Computed values

Task: estimate the PBE0-D3(BJ)//ωB97X-D3(BJ) result for H⁻ production by DEA to gas-phase TaHCl$_{2}$ with TaCl$_{2}$ as the neutral fragment (remark: not checked against measurements; a ground state's spin is unsure).
Answer: thermochemical threshold energy at 0 K 2.39 eV

Q: What does CCSD(T)//ωB97X-D3(BJ) give for the gas-phase dissociative electron attachment e⁻ + CH2=C=O → CH2C + O⁻ (parent molecule: ketene) (remark: not checked against measurements)?
A: The thermochemical threshold energy at 0 K is 5.80 eV.

Task: estimate the PBE0-D3(BJ)//ωB97X-D3(BJ) result for the gas-phase dissociative electron attachment e⁻ + MgEtCl → MgCl⁻ + C2H5 (remark: not checked against measurements).
Answer: thermochemical threshold energy at 0 K 0.73 eV

Task: estimate the B2GP-PLYP-D3(BJ)//ωB97X-D3(BJ) result for the formation of the CoS⁺/S⁻ ion pair in electron collisions with free CoS$_{2}$ molecules (remark: not checked against measurements; a ground state's spin is unsure).
Answer: thermochemical threshold energy at 0 K 8.39 eV

Q: What does ωB97M-V//ωB97X-D3(BJ) give for the formation of the PBr⁺/F⁻ ion pair in electron collisions with free PFBr molecules (remark: not checked against measurements)?
A: The thermochemical threshold energy at 0 K is 10.40 eV.

Task: estimate the PBE0-D3(BJ)//ωB97X-D3(BJ) result for the gas-phase dissociative electron attachment e⁻ + Pt(CO)3(NH3) → Pt(CO)3⁻ + NH3 (remark: not checked against measurements).
Answer: thermochemical threshold energy at 0 K -1.18 eV

Task: estimate the PBE0-D3(BJ)//ωB97X-D3(BJ) result for the gas-phase ion-pair formation e⁻ + AsH2(NMe2) → AsH2⁻ + NMe2⁺ + e⁻ (remark: not checked against measurements; a ground state's spin is unsure; the ion is taken intact, though it has a lower isomer).
Answer: thermochemical threshold energy at 0 K 9.69 eV

Task: estimate the B2GP-PLYP-D3(BJ)//ωB97X-D3(BJ) result for Cl atom loss from gaseous GeCl$_{3}$(O$_{2}$CH) upon electron attachment, with rearrangement of the GeCl$_{2}$(O$_{2}$CH)⁻ fragment (remark: not checked against measurements).
Answer: thermochemical threshold energy at 0 K -0.14 eV